{"compound": "YCu₂Al", "space_group": "Fm-3m, no. 225", "method": "r²SCAN", "wavelength of the dip in R(λ) [nm]": 560, "reflectance at the dip [%]": 44}
{"compound": "C6H14N4O4S", "space_group": "C2/c", "method": "r2SCAN+rVV10 shifted to the HSE06 gap", "refractive index n (λ → ∞)": 1.62, "high-frequency relative permittivity": 2.63, "refractive index at 589 nm": 1.64, "zero-frequency electronic birefringence Δn(0)": 0.102, "refractive-index anisotropy at 589 nm": 0.105, "Abbe value": 62}
{"compound": "Fr₂PdH₆", "space_group": "Fm-3m, no. 225", "method": "r²SCAN", "electron effective mass [m_e]": 1.10}
{"compound": "DyNiSi₂", "space_group": "Cmcm, no. 63", "method": "r²SCAN", "DOS at the Fermi level [per eV per atom]": 0.34}
{"compound": "MgRu₂Sn", "space_group": "P4/mmm, no. 123", "method": "r²SCAN", "absorptive part of the interband relative permittivity at 0.5 eV": 48, "absorptive part of the interband relative permittivity at 0.75 eV": 17, "absorptive part of the interband relative permittivity at 1 eV": 9.9, "absorptive part of the interband relative permittivity at 1.25 eV": 6.5, "absorptive part of the interband relative permittivity at 1.5 eV": 4.9, "absorptive part of the interband relative permittivity at 2 eV": 8.1}
{"compound": "BaPtBr₄", "space_group": "I-4m2, no. 119", "method": "r2SCAN+rVV10", "first-neighbor distance r(Pt–Br) [angstrom]": 2.45, "first-neighbor distance r(Ba–Br) [angstrom]": 3.28}
{"compound": "KZnRhF₆", "space_group": "Imma, no. 74", "method": "r²SCAN", "atomic volume [Å³ per atom]": 15.3}
{"compound": "SrAu₄Al₄", "space_group": "I4/m, no. 87", "method": "r²SCAN", "B_0 [GPa]": 92}
{"compound": "Zr₂RuPdSb₂", "space_group": "I-42d, no. 122", "method": "r²SCAN", "average Bader volume of Zr [Å^3]": 15.2, "average Bader volume of Ru [Å^3]": 21.9, "average Bader volume of Pd [Å^3]": 21.8, "average Bader volume of Sb [Å^3]": 26.4}
{"compound": "LaPt₂Cu₃", "space_group": "Cmmm, no. 65", "method": "r²SCAN", "absorptive part of the interband relative permittivity at 3 eV": 13, "absorptive part of the interband relative permittivity at 5 eV": 6.6}
{"compound": "PbAl(OH)2F3", "space_group": "P-1", "method": "r2SCAN+rVV10", "B_0 [GPa]": 60}
{"compound": "Ca₂FeSbO₆", "space_group": "I4/m, no. 87", "method": "r2SCAN+U", "O 2p orbital occupancy per atom": 5.2, "occupied O 2p band center relative to the valence band maximum [eV]": -2.39}
{"compound": "rubidium hexafluorobromate", "space_group": "R-3m, no. 166", "method": "r2SCAN shifted to the HSE06 gap", "refractive index n (λ → ∞)": 1.70, "high-frequency relative permittivity": 2.88, "refractive index at 589 nm": 1.74, "zero-frequency electronic birefringence Δn(0)": 0.017, "refractive-index anisotropy at 589 nm": 0.015, "Abbe value": 22}
{"compound": "SbS₂", "space_group": "C2/m, no. 12", "method": "r2SCAN+rVV10", "shear modulus G [GPa]": 16.5, "Young's modulus of elasticity [GPa]": 42.3, "Poisson's ratio (μ)": 0.28, "density ρ [g cm⁻³]": 4.30, "bulk modulus [GPa]": 25.1, "universal anisotropy": 3.1}
{"compound": "NbCoAl₂", "space_group": "P4/mmm, no. 123", "method": "r²SCAN", "DOS at the Fermi level [per eV per atom]": 0.39}
{"compound": "Ru6Ga5Ge", "space_group": "Cmmm", "method": "r²SCAN", "DOS at the Fermi level [per eV per atom]": 0.79}
{"compound": "V5Ga2Ge", "space_group": "I4/mcm", "method": "r²SCAN", "largest spin magnetic moment in an atom-centered sphere [μB]": 1.66}
{"compound": "C₁₁H₁₅NO₂", "space_group": "P2₁, no. 4", "method": "r2SCAN+rVV10", "N 2p orbital occupancy per atom": 3.4, "occupied N 2p band center relative to the valence band maximum [eV]": -3.81}
{"compound": "Cs2CuNbS4", "space_group": "Fddd", "method": "r2SCAN+rVV10", "Cu quadrupolar coupling constant C_Q (absolute value) [MHz]": 7.70, "frequency of the uppermost Cu NQR line [MHz]": 3.87, "niobium electric field gradient (V_zz) [×10²¹ V/m²]": -5.65, "EFG asymmetry (Nb)": 0.38, "Nb quadrupolar coupling constant C_Q (absolute value) [MHz]": 43.8, "frequency of the uppermost Nb NQR line [MHz]": 7.20}
{"compound": "SrCa2Ni", "space_group": "Cmcm", "method": "r2SCAN+rVV10", "strontium electric field gradient (V_zz) [×10²¹ V/m²]": 3.56, "EFG asymmetry (Sr)": 0.65, "Sr quadrupolar coupling constant C_Q (absolute value) [MHz]": 26.3, "frequency of the uppermost Sr NQR line [MHz]": 4.23, "calcium electric field gradient (V_zz) [×10²¹ V/m²]": 0.91, "EFG asymmetry (Ca)": 0.24}
{"compound": "CdMnIn₄Se₈", "space_group": "P-4, no. 81", "method": "r2SCAN+rVV10", "In 5p orbital occupancy per atom": 1.6, "Se 4p orbital occupancy per atom": 4.6, "occupied Se 4p band center relative to the valence band maximum [eV]": -2.13}
{"compound": "CoSn₂F₆·6H₂O", "space_group": "P-1, no. 2", "method": "r2SCAN+U+rVV10", "average Bader volume of Co [Å^3]": 9.3, "average Bader volume of Sn [Å^3]": 25.7, "average Bader volume of O [Å^3]": 18.0, "average Bader volume of H [Å^3]": 1.6, "average Bader volume of F [Å^3]": 16.1}
{"compound": "LiYbAlCl6", "space_group": "P-31c", "method": "r²SCAN", "effective mass of electrons in the (001) plane [m_e]": 1.3, "effective electron mass in the c direction [m_e]": 1.1}
{"compound": "RbNaPbF6", "space_group": "P312", "method": "r²SCAN", "average Bader volume of Rb [Å^3]": 27.8, "average Bader volume of Na [Å^3]": 8.3, "average Bader volume of Pb [Å^3]": 13.2, "average Bader volume of F [Å^3]": 18.4}